ScLuO3 (R-3c) by SCAN => volume 13.3 Å³/atom
La7YO12 (Pm) by PET-OMat-S (machine-learned potential) => volume 15.8 Å³/atom
K2AgAuTe2 (C2/m) by r²SCAN => volume 34.9 Å³/atom
IrMn8 (I4/mmm) by SevenNet-l3i5 (machine-learned potential) (remark: not the ground state) => volume 11.7 Å³/atom